monoclinic Sn3SSe2 [#15]; BEEF-vdW; energy of formation -0.5 eV/atom
TiCoAl5 [P4/mmm]; DFT (r2SCAN) (remark: without LO-TO splitting); top optical phonon 393 cm-1
tetragonal CsCuC2 [#123], cell parameters taken from RbCuC2; MACE-MPA-0 (machine-learned potential); lowest optical phonon at the zone centre (negative if imaginary) -51.42 cm⁻¹
tetragonal HfThI8 [#119]; DFT (PBEsol); mean electron mass 0.91 m_e
zinc-blende AlSb, +2.4% (110) biaxial strain; DFT (r2SCAN); lowest optical phonon at the zone centre (negative if imaginary) 297.3 cm⁻¹; mean lattice thermal conductivity at 300 K 66.36 W/(m K); mean lattice thermal conductivity at 300 K with a single isotope of each element 72.80 W/(m K); vs observed: AlSb (F-43m): thermal conductivity 60 W/(m K) (298 K, undoped)
orthorhombic ordered PbSnS0.5Se1.5 [#25], under uniaxial strain of +0.75% in the [010] direction; DFT (r2SCAN); lowest optical phonon at the zone centre (negative if imaginary) -112.8 cm⁻¹
BaSrW2O8 [I-4]; optPBE-vdW; longitudinal speed of sound in a polycrystal 4.060 km/s; transverse speed of sound in a polycrystal 2.159 km/s; elastic Debye temperature 283.5 K
tetragonal NiAl4Ga [#123], cell parameters taken from NiAl4Si; DFT (PBEsol) (remark: without LO-TO splitting); top optical phonon 341 cm-1
YIrP2 [I-4m2], on the lattice of YNiP2; DFT (r2SCAN); lowest optical phonon at the zone centre (negative if imaginary) 137.4 cm⁻¹
cubic BaTiF6 [#225]; DFT (LDA); Poisson's ratio (Hill average) 0.371
monoclinic ScHfTi2C4 [#10]; WC; density of states within about 0.2 eV of the Fermi level 0.284 states/eV per atom
orthorhombic ordered Ga0.4Al0.6P0.8As0.2 [#44]; TASK (remark: doubtful); mean electron mass 0.34 m_e
Zr3O4 [I4/mmm]; DFT (PBEsol); volume 12 Å³/atom
tetragonal Cs2PbCl5Br [#107]; DFT (PBEsol); energy of formation -1.4 eV/atom
tetragonal CdGa2SnAs4 [#121]; DFT (r2SCAN); lowest optical phonon at the zone centre (negative if imaginary) 59.94 cm⁻¹
SrCaMgS3 [C2/c], on the lattice of SrCaMgSe3; DFT (r2SCAN) (remark: without LO-TO splitting); top optical phonon 257 cm-1
Sr6Cu2AuBi3 [Immm], on the lattice of Ca6Cu2AuBi3; hybrid DFT (HSE06); calculated smallest direct gap 0.514 eV
orthorhombic ordered Mg0.5Cd0.5Se0.5S0.5 [#25], -1.5% (001) biaxial strain; hybrid DFT (HSE06); volume 20 Å³/atom
Pt2AgGa [P4/mmm]; DFT (r2SCAN); energy of formation -0.4 eV/atom
monoclinic Ag3CuAl2 [#6]; optB88-vdW; calculated band gap 0.0 eV
tetragonal V4N3 [#139]; hybrid DFT (HSE06); density of states within about 0.2 eV of the Fermi level 0.265 states/eV per atom
Zr2Ti2GeSi [P4mm]; DFT (PBEsol); density of states within about 0.2 eV of the Fermi level 0.863 states/eV per atom; shear modulus (Hill average) 70.03 GPa; Young's modulus (Hill average) 180.1 GPa; elastic constant C11 189.1 GPa; elastic constant C12 131.8 GPa; elastic constant C13 83.20 GPa
trigonal B3N2As [#156], P = 2 GPa; HISS; calculated band gap 0.0 eV
tetragonal Ca2AgInSe4 [#121]; DFT (PBEsol); energy of formation -1.0 eV/atom
MgHgZn3Se5 [R3m]; MACE-MPA-0 (machine-learned potential); energy of formation -0.7 eV/atom
TlBiSe2 [R3m]; AFQMC; cohesive energy 3.023 eV/atom
orthorhombic Li2GeSe3 [#44], biaxially strained by +2% in the (001) plane, cell otherwise fixed; DFT (PBEsol) (remark: without LO-TO splitting); top optical phonon 343 cm-1
tetragonal Ga3B4P7 [#119]; r2SCAN+rVV10; energy of formation -0.3 eV/atom
trigonal ZrTiSnSe6 [#156], under uniaxial strain of +1.5% in the [0001] direction; HSE06+D3; calculated smallest direct gap 0.922 eV; energy relative to the unstrained cell 0.273 meV/atom; uniaxial stress, positive in tension 0.301 GPa
tetragonal RuPtNiAl3 [#99]; SevenNet-l3i5 (machine-learned potential); volume 14 Å³/atom
triclinic I8Br3Cl [#1]; PET-OMat-S+D3(BJ) (machine-learned potential); energy of formation -0.5 eV/atom
orthorhombic CaPtGeSi2 [#42]; DFT (r2SCAN); calculated band gap 0.0 eV